Calculated properties

r2SCAN predicts that CdPt4KB2 [I-42m] has a formation energy of -0.36 eV/atom.
r2SCAN+rVV10 predicts that CdBe3S4 [I-42m] has a volume of 16.6 Å³/atom.
r2SCAN predicts that Ni18Ge7Si2 [P-6m2] has a volume of 11.3 Å³/atom.
r2SCAN predicts that a H interstitial defect in Zr11Lu2C12 [P-1] has a binding energy of one added H atom of 1.42 eV, a volume that one added H atom takes up of -0.3 Å³ and a change of the cell's net moment with one H atom added of 0.00 μB.
r2SCAN gives SnCrF7 [Imma] a formation energy of -2.82 eV/atom.
r2SCAN gives the (310) W2Sc2Ba3O12 surface [Pn-3m] a surface energy of 1.15 J/m2.
r2SCAN gives VTiC2 [P6_3/mmc] a largest atomic moment of 0.45 μB, a magnetisation of 0.19 T, a size of the spin polarisation at Fermi level of 37 % and a lead of parallel spins over the best other order of 5 meV per magnetic atom.
r2SCAN predicts that Ni4B3 [C222_1] has a magnetic moment of 0.00 μB/atom.
r2SCAN predicts that GaNi2Co2 [I4/mmm] has a density of 8.94 g/cm³, a cohesive energy of 4.44 eV/atom and a states at Fermi level of 0.488 per eV per atom.
HSE06 predicts that Mg5GdSr5LiO12 [P-1] has a calculated band gap of 4.81 eV.
r2SCAN gives the (001) surface of Mg5Pt11Ge2 [P4/mmm] (another cut) a surface energy of 1.40 J/m2.
r2SCAN+rVV10 gives YCsTe4 [I4/mcm] a density of 5.48 g/cm³, an energy above competing phases of -11 meV/atom and a cohesive energy of 3.64 eV/atom.